DFT results

bilayer of GaSe-type GaInS2 (S-In-Ga-S from the bottom) on GaSe-type GaInS2 (S-Ga-In-S from the bottom) in AbbA BccB stacking, stacking notation starts at the bottom, capitals mark anions
functional: optB86b-vdW
remark: not checked against measurements
interlayer distance between facing atomic planes: 3.008 Å
change in electrostatic potential from the bottom vacuum to the top vacuum: -3.3 mV
in-plane rigid-layer mode frequency: 14.8 1/cm
layer-breathing phonon frequency with the layers treated as rigid: 28.0 1/cm
average electrostatic potential at the top-layer atoms relative to the bottom-layer atoms: -3.1 mV